[r²SCAN+U+rVV10] ilmenite-type SnMnO3: computed bandgap = 1.5 eV
[RPBE] Ga2Cu4Ca [No. 136], (310) facet: ΔE_ads of undissociated N2 at the RPBE level = -0.11 eV
[r2SCAN] TaAgCs2S4 [No. 70]: net spin moment = 0.0 μB/atom
[r2SCAN] ZrTi5N6 [C2/m]: elongation of the Wulff polyhedron = 1, Wulff shape flatness = 1.001, fraction of the Wulff shape covered by the predominant {hkl} family = 67 %, average surface energy γ_avg of the Wulff particle = 1.47 J m-2, ΔE_f (5 nm particle) = -1.770 eV atom⁻¹, particle sphericity from the Wulff construction = 0.81